At the r2SCAN meta-GGA level, NbV6Mo5 (Cmmm) (remark: metallic, and in good metals electrons carry most of the heat) shows a bulk-to-shear modulus ratio of 4.98, a longitudinal sound velocity of 5.83 km/s, a transverse sound velocity of 2.32 km/s, an average acoustic velocity of 2.63 km/s, a T_Debye of 321 K and a κ_ph,min of 0.98 W/(m·K). At the r2SCAN meta-GGA level, LiLa5Si4ON10 (P1) shows a bulk-to-shear modulus ratio of 1.86, a longitudinal sound velocity of 6.63 km/s, a transverse sound velocity of 3.71 km/s, an average acoustic velocity of 4.13 km/s, a T_Debye of 514 K and a κ_ph,min of 1.4 W/(m·K). At the r2SCAN meta-GGA level, Ti3Fe4Zn (P4/mmm) (remark: metallic, and in good metals electrons carry most of the heat) shows a bulk-to-shear modulus ratio of 2.14, a longitudinal sound velocity of 5.40 km/s, a transverse sound velocity of 2.90 km/s, an average acoustic velocity of 3.23 km/s, a T_Debye of 405 K and a κ_ph,min of 1.1 W/(m·K). According to r2SCAN meta-GGA, Na3NpO4(OH)2 (Fdd2) has a bulk-to-shear modulus ratio of 2.68, a longitudinal sound velocity of 3.73 km/s, a transverse sound velocity of 1.86 km/s, an average acoustic velocity of 2.09 km/s, a T_Debye of 267 K and a κ_ph,min of 0.76 W/(m·K). According to r2SCAN+rVV10, C12H8Cl2N2 (P21/c) has a bulk-to-shear modulus ratio of 2.79, a longitudinal sound velocity of 3.31 km/s, a transverse sound velocity of 1.63 km/s, an average acoustic velocity of 1.83 km/s, a T_Debye of 245 K and a κ_ph,min of 0.74 W/(m·K). According to r2SCAN meta-GGA, Co2NiGa3 (P4/mmm) (remark: metallic, and in good metals electrons carry most of the heat) has a bulk-to-shear modulus ratio of 2.30, a longitudinal sound velocity of 5.58 km/s, a transverse sound velocity of 2.93 km/s, an average acoustic velocity of 3.28 km/s, a T_Debye of 428 K and a κ_ph,min of 1.2 W/(m·K). According to r2SCAN+rVV10, BaCaN (R3m) (remark: metallic, and in good metals electrons carry most of the heat) has a bulk-to-shear modulus ratio of 2.66, a longitudinal sound velocity of 3.42 km/s, a transverse sound velocity of 1.71 km/s, an average acoustic velocity of 1.92 km/s, a T_Debye of 187 K and a κ_ph,min of 0.41 W/(m·K). According to r2SCAN meta-GGA, CuScHfSe4 (Imma) has a bulk-to-shear modulus ratio of 2.35, a longitudinal sound velocity of 4.28 km/s, a transverse sound velocity of 2.23 km/s, an average acoustic velocity of 2.49 km/s, a T_Debye of 261 K and a κ_ph,min of 0.60 W/(m·K).